Simulation summary

Ac2AuO2 (I4/mmm) was studied in r²SCAN, where its interband ε2 (3 eV) equals 0.75 and its interband ε2 (5 eV) equals 5.3.
AgTeSe2 (No. 107) was studied in r²SCAN, where its mean Bader basin volume (Ag) equals 20.3 Å³, its mean Bader basin volume (Te) equals 26.2 Å³ and its mean Bader basin volume (Se) equals 25.3 Å³.
TaFeNi2 (No. 123) was studied in r²SCAN, where its states at Fermi level with spin-orbit coupling equals 0.47 per eV per atom and its cohesive energy with spin-orbit coupling equals 5.45 eV/atom.
CuCo5O8 (No. 166) was studied in r²SCAN, where its mean spins with what they induce (Cu) equals 1.65 μB.
V6AlSb (No. 38) was studied in r²SCAN, where its Curie Weiss temperature equals -132 K.
Within r²SCAN+U, V5O4(BO3)2 (P21212) is found to have a volume of 10 Å³/atom.
Within r²SCAN+rVV10, TlNbOBr4 (No. 5) is found to have a hole mass (at 4° from c) of 0.32 m_e, a hole mass (at 4° from the normal to the bc plane) of 1.5 m_e and a hole mass (along b) of 1.8 m_e.
Within r²SCAN+rVV10, Fr2Hg3Te2 (No. 12) is found to have a field gradient Vzz (Fr) of 13.7 ×10²¹ V/m², a field gradient's asymmetry (Fr) of 0.40, a field gradient Vzz (Te) of 30.9 ×10²¹ V/m² and a field gradient's asymmetry (Te) of 0.80.
Within r²SCAN+rVV10, C8H6Br2HgN4 (P21/c) is found to have a shear modulus of 5.7 GPa, a Young's modulus of 15.2 GPa, a Poisson ratio of 0.32, a density of 3.20 g/cm³, a hydrostatic bulk modulus of 13.4 GPa and a universal anisotropy index of 4.6.
Within r²SCAN, AgPd2Te3 (No. 164) is found to have a volume of 24 Å³/atom.
Within r²SCAN+rVV10, TlZnAsSe3 (P21/m) is found to have an energy of formation of -0.4 eV/atom.
Within r²SCAN, Pr2Pt3Si5 (No. 72) is found to have a resistivity times mean free path along worst axis of 50.7 ×10⁻¹⁶ Ω m².